Task: estimate the rev-vdW-DF2 result for Hf_Ta (site 3 of 3) in Ta₃TiVC₅ (No. 160) (1 of 12 replaced) (remark: doubtful: the cells may differ in a second way, such as a distortion that only some of them made, so their differences needn't come from the stated change).
Answer: density of states within about 0.4 eV of the Fermi energy 0.337 states/eV per atom

Q: What does DFT-r2SCAN give for O_B in CrB₄ (No. 71) (1 of 24 replaced)?
A: The density of states within about 0.4 eV of the Fermi energy is 0.207 states/eV per atom.

Q: What does r2SCAN+rVV10 give for Pd_Rh in NbRhNi₄ (No. 216) (1 of 4 replaced) (remark: doubtful: a missing or small moment may come from starting with too little spin, or none)?
A: The density of states within about 0.4 eV of the Fermi energy is 1.021 states/eV per atom.

Q: What does DFT-PBEsol give for Zr₂Si (No. 140)?
A: The density of states within about 0.4 eV of the Fermi energy is 0.587 states/eV per atom.

Task: estimate the HSE12 result for Hf₂Ta₃Nb₃C₈ (No. 12).
Answer: density of states within about 0.4 eV of the Fermi energy 0.252 states/eV per atom

Task: estimate the r2SCAN+rVV10 result for Ta₂RuCo₂Ni₃ (No. 38).
Answer: density of states within about 0.4 eV of the Fermi energy 0.432 states/eV per atom, spin polarization near the Fermi level -55.20 %, max. atomic spin moment m_s 1.206 μB and mixing energy relative to Ta₂RuCo₅ and Ta₂RuNi₅ in the Cmmm structure -26.77 meV/atom

Q: What does r2SCAN+D3(BJ)-ATM give for Te_Ga[0] in In₃Ga₂Te₅ (No. 12) (30-atom simulation cell)?
A: The density of states within about 0.4 eV of the Fermi energy is 0.399 states/eV per atom.

Q: What does TM give for Ir substituting for Pt (site 1 of 2) in Co4Pt3Pd (P4/mmm) (16.7% Ir)?
A: The density of states within about 0.4 eV of the Fermi energy is 1.069 states/eV per atom, the spin polarization near the Fermi level is -46.48 %, the M_tot per cell is 18.03 μB and the max. atomic spin moment m_s is 1.931 μB.